[DFT (r2SCAN)] LaZnNiGe2 [I-4m2], Au substituting for Zn, 1 in 5: unit cell dimension a = 4.207 Å, unit-cell parameter c = 10.38 Å, mean distance between the dopant and its 4 nearest neighbours = 2.530 Å, relative change in mean atomic volume = 1.042 %
[DFT (LDA)] VGa3 [I4/mmm], (100) surface, 3.7 Å film: DOS near EF (about ±0.2 eV) = 1.005 states/eV per atom, maximum spin magnetic moment on a single atom = 2.123 Bohr magnetons
[hybrid DFT (HSE06)] NpS2 (neptunium sulfide) [P4/nmm, No. 129]: DOS near EF (about ±0.2 eV) = 0.262 states/eV per atom, spin polarisation of the electronic states near the Fermi level = 45.54 %, maximum spin magnetic moment on a single atom = 3.515 Bohr magnetons
[DFT (r2SCAN)] intermetallic Nb3Bi [Pm-3n, No. 223], cadmium dopant on a bismuth site, 1/8 substitution: unit cell dimension a = 5.347 Å, mean distance between the dopant and its 12 nearest neighbours = 2.972 Å, relative change in mean atomic volume = -0.264 %
[OFR2] Mg4Ag4BiSb3 [I4mm]: DOS near EF (about ±0.4 eV) = 0.177 states/eV per atom
[vdW-DF-cx] Rh2B (rhodium boride) [Pnma, No. 62], (010)-oriented surface, film thickness 5.7 Å (remark: doubtful: it includes the strain energy of another functional's geometry): E_surf = 2.50 J/m^2
[EAM (force field)] cubic ZrAl3, (111)-oriented surface, film thickness 4.7 Å: E_surf = 0.97 J/m^2
[PET-MAD-S 1.6 (machine-learned potential)] CaY6Se8 (calcium yttrium selenide) [Fm-3m, No. 225]: arithmetic mean of the Voigt and Reuss shear moduli = 38.10 GPa, E_Hill = 95.27 GPa, c11 = 156.8 GPa, c12 = 16.94 GPa, c44 = 24.75 GPa, Poisson's ratio νH in the Hill approximation = 0.250
[hybrid DFT (HSE06)] BaBePH [P3m1, No. 156], (11-20)-oriented surface, film thickness 13.9 Å: E_surf = 0.54 J/m^2
[r2SCAN+rVV10] PdNiTe [Pnma]: ΔHf = -0.26 eV atom⁻¹
[hybrid DFT (HSE06)] ZnAl2Se3Te [P1, No. 1], neutral tellurium vacancy defect, supercell size: 35 atoms: computed largest energy gap near the Fermi level = 2.771 eV, computed HOMO-LUMO gap = 2.771 eV
[DFT (PBEsol)] intermetallic Cu2Al, thin film exposing the (001) face, ~8 Å thick ({0001} of the parent hexagonal lattice), outermost Al replaced by Sn: mean distance to the closest neighbouring atom = 2.549 Å, thickness between the outermost atoms = 7.328 Å, dNN between a substituted site and the rest of the film = 2.611 Å
[hybrid DFT (HSE06)] intermetallic K4CdBi2 [R-3m, No. 166], (11-20)-oriented surface, film thickness 9.1 Å: mean distance to the closest neighbouring atom = 3.187 Å, separation of the film's two opposite outermost atomic planes = 6.316 Å, shortest interatomic distance d_min = 2.735 Å
[DFT (r2SCAN)] Y2Sc6Sb3As5 [Imm2, No. 44]: ΔHf = -1.41 eV atom⁻¹
[hybrid DFT (HSE06)] La3ZnN, (11-20) film, about 11 Å thick (on the ordered crystal's own axes): DOS near EF (about ±0.2 eV) = 0.648 states/eV per atom
[r2SCAN+D3(BJ)] PdZrMoSe6 (palladium zirconium molybdenum selenide) [Cm, No. 8]: unit cell dimension a = 12.32 Å, cell parameter along the b axis = 3.412 Å, unit-cell parameter c = 10.38 Å, ρ_calc = 6.452 g/cm³, mean distance to the closest neighbouring atom = 2.524 Å, conventional-cell β = 115.2 °
[DFT (r2SCAN)] RuCo3 [P-3m1], (10-10) surface, 4.4 Å film: E_surf = 2.32 J/m^2
[DFT (PBEsol)] α-MoB2, scandium dopant on a molybdenum site, 1/8 substitution: DOS near EF (about ±0.4 eV) = 0.422 states/eV per atom
[HISS] NaBa2Ni3O6 (sodium barium nickel oxide) [Fmmm, No. 69]: computed HOMO-LUMO gap = 2.770 eV, maximum spin magnetic moment on a single atom = 0.906 Bohr magnetons
[hybrid DFT (HSE06)] VSn2, (0001) film, about 7 Å thick: magnetization M = 0.95 Bohr magnetons per atom
[hybrid DFT (HSE06)] ordered Ge0.7Si0.3 [Cm, No. 8], phosphorus dopant on a silicon site (site 1 of 3), 1/9 substitution: computed largest energy gap near the Fermi level = 0.890 eV, computed HOMO-LUMO gap = 0.000 eV
[DFT (LDA)] Bi2O2BrI, nanosheet (remark: doubtful): EA = 5.34 eV
[CAM-B3LYP] Mg2SbAsSe6 [R3, No. 146]: onset of the high-absorption region (α ≥ 10/μm) = 5.105 eV, reflectivity at 589 nm = 16.49 %, n(589 nm) = 2.367, extinction coefficient κ (λ = 589 nm) = 0.000, n(193 nm) = 2.489, extinction coefficient κ (λ = 193 nm) = 0.908
[hybrid DFT (HSE06)] intermetallic HfZrTa2Sn2 [Fmm2, No. 42]: volume per atom = 20.9 Å3/atom